1. TlZnVF6 (space group Imma): HSE06 computed direct band gap 3.70 eV, computed E_gap with SO coupling 3.67 eV
2. BaMg₂P₂ (space group P-3m1): HSE06 computed direct band gap 2.49 eV, computed E_gap with SO coupling 1.77 eV
3. CaMn(SeO4)2 (space group I-4m2): HSE06 computed direct band gap 5.05 eV
4. C₄Ca₃CdO₁₂ (space group R32): HSE06 computed direct band gap 5.27 eV, computed E_gap with SO coupling 5.27 eV
5. MgMn₂O₆W (space group P2₁/c): r²SCAN+U computed direct band gap 2.65 eV, computed E_gap with SO coupling 2.47 eV
6. FeNpO₆Ra₂ (space group I4/mmm): HSE06 computed direct band gap 2.50 eV
7. S₄TlV₂ (space group Imm2): HSE06 computed direct band gap 1.13 eV
8. La3ZnAlSe7 (space group P63): HSE06 computed direct band gap 2.89 eV, computed E_gap with SO coupling 2.54 eV, computed lowest direct energy gap with spin–orbit effects 2.73 eV
9. Cs3GaGe2O7 (space group C2/c): r2SCAN computed direct band gap 3.95 eV
10. AtSe (space group P-1): HSE06 computed direct band gap 1.49 eV, computed E_gap with SO coupling 1.40 eV, computed lowest direct energy gap with spin–orbit effects 1.51 eV
11. Cu₃FrNa₂P₂ (space group R-3m): HSE06 computed direct band gap 1.16 eV, computed E_gap with SO coupling 1.14 eV, computed lowest direct energy gap with spin–orbit effects 1.14 eV
12. Bi₂Fr₃Na₂Rb (space group P3m1): HSE06 computed direct band gap 0.29 eV, computed E_gap with SO coupling 0.00 eV
13. Cl₆CrPbTl (space group P312): HSE06 computed direct band gap 3.12 eV, computed E_gap with SO coupling 3.01 eV
14. BiLaO₂S (space group P3m1): HSE06 computed direct band gap 3.90 eV, computed E_gap with SO coupling 2.68 eV, computed lowest direct energy gap with spin–orbit effects 3.11 eV
15. RbLa2NbO6 (space group C2/m): HSE06 computed direct band gap 5.29 eV, computed E_gap with SO coupling 5.27 eV
16. CeCl₃Gd (space group C2/m): HSE06 computed direct band gap 1.10 eV
17. Cs₂I₄Sn (space group I4/mmm): HSE06 computed direct band gap 1.17 eV, computed E_gap with SO coupling 0.94 eV, computed lowest direct energy gap with spin–orbit effects 0.94 eV
18. GeOSe (space group P-4): HSE06 computed direct band gap 2.73 eV, computed E_gap with SO coupling 2.67 eV
19. Li3MnTi2Se6 (space group P-1): HSE06 computed direct band gap 1.25 eV
20. EuGd₂O₄ (space group Fd-3m): r2SCAN computed direct band gap 0.81 eV
21. Cl₅P₄S₆Ta (space group P-1): HSE06 computed direct band gap 3.02 eV, computed E_gap with SO coupling 2.93 eV, computed lowest direct energy gap with spin–orbit effects 2.96 eV
22. Cu₂FeS₄Sn (space group P-42m): HSE06 computed direct band gap 1.42 eV; vs experimental value: Cu2FeS4Sn (I-42m): band gap 1.3 eV
23. F₆HgKTl (space group P312): HSE06 computed direct band gap 4.30 eV, computed E_gap with SO coupling 4.04 eV, computed lowest direct energy gap with spin–orbit effects 4.15 eV
24. CuLiNp₂O₂Se₂ (space group P-4m2): HSE06 computed direct band gap 2.36 eV